{"compound": "clean 4H-SiC (11-20)", "system": "P atom (in PH2; bonded to 2 H, and to C of the surface) of reacted PH3 (split into PH2 (on C) and H (on Si)), surface concentration Γ = 0.93 nm⁻²", "method": "r²SCAN ΔSCF on r²SCAN+rVV10 geometries", "remark": "not checked against measurements; other products may be lower", "EB(P 2p3/2) − EB(P 2p3/2 of P bonded to 3 H in gas-phase PH3) [eV]": -0.44, "initial-state component of the P 2p3/2 binding energy shift with respect to P coordinated by 3 H atoms in gaseous PH3 [eV]": 2.42, "P 2p3/2 BE shift due to final-state effects, referenced to P with 3 bonded H neighbors in PH3 vapor [eV]": -2.86}
{"compound": "adsorbate-free Ta (110) facet", "system": "P atom (bonded to 4 Ta of the surface) of reacted PH3 (split into P (on Ta) and 3 × H (on Ta)), surface concentration Γ = 0.81 nm⁻²", "method": "RPBE ΔSCF on r²SCAN+rVV10 geometries", "remark": "not checked against measurements; other products may be lower", "work-function-corrected P 2p3/2 binding energy shift vs. P with 3 bonded H neighbours in PH3 vapour (Φ of the adsorbate-free surface added) [eV]": -4.69}
{"compound": "(101) face of alpha-cristobalite SiO2 carrying 4.9 hydroxyls per square nanometre as single silanols", "system": "P atom (in C4H12N2P; bonded to 2 N, and to O of the surface) of the adsorbed product of the step O-H* + P(NMe2)3 → O-P(NMe2)2* + HNMe2, surface concentration Γ = 0.61 nm⁻²", "method": "HSE06 ΔSCF on r²SCAN+rVV10 geometries", "remark": "not checked against measurements; the product may have lower forms", "core-level P 2p3/2 binding-energy shift (relative to P bonded to 3 N in gaseous P(NMe2)3) [eV]": 1.43}